Calculated properties

Q: What does r2SCAN meta-GGA give for Ti substituting for Ru at the metastable form of the coincidence interface of RuAl(110) with O-terminated α-quartz SiO2(0001) (substitutional at the Ru site under greatest compression, 1.26 nm² per solute, 10:6 supercell matching, rotation 0°, in-plane strain in SiO2 of 1.1% and -1%) (remark: not checked against measurements; an idealized interface, with no sites tried inside the SiO2; the partner has distorted; the clean interface may be only metastable; the host has moments that may be an artifact; the interface was relaxed in a higher electronic state)?
A: The ΔE_seg from a substitutional site in bulk RuAl (negative = attractive) is -0.26 eV.

Q: What does RPBE give for RuAl (CsCl prototype), Σ3 (111)[1-10] symmetric tilt grain boundary, P on Al site (solute coverage of one atom per 0.62 nm²) (remark: not checked against measurements)?
A: The lowest segregation energy, referenced to a substitutional site in bulk RuAl (negative values favour segregation) is -0.13 eV.